Calculated properties

According to DD-r²SCAN, interstitial Rh (Rhᵢ) in gallium nitride (GaN) (net spin 1 μB at charge 0 and 0 μB at charge -1, in a metastable form at charge 0) (remark: from an extrapolated curve; such barriers missed their lab check, and real ones can be far lower) has a classical hole capture barrier at charge -1 from the configuration coordinate diagram of 2.19 eV.
According to PBEsol (partly with r²SCAN force constants) + T-matrix and Boltzmann transport, interstitial Cu (Cuᵢ) in beta-silicon carbide (charge +1, no free-carrier scattering, 1e20 defects/cm³) (remark: the same calculation in r2SCAN missed its lab check on dopants that give free carriers; the defect's scattering is probably a little low) has a defect contribution to the mean phonon scattering rate at 2 THz of 0.68 ns⁻¹, a defect contribution to the mean phonon scattering rate at 3 THz of 6.6 ns⁻¹, a defect contribution to the mean phonon scattering rate at 4 THz of 89 ns⁻¹, a defect contribution to the mean phonon scattering rate at 6 THz of 110 ns⁻¹, a defect contribution to the mean phonon scattering rate at 8 THz of 77 ns⁻¹ and a defect contribution to the mean phonon scattering rate at 12 THz of 65 ns⁻¹.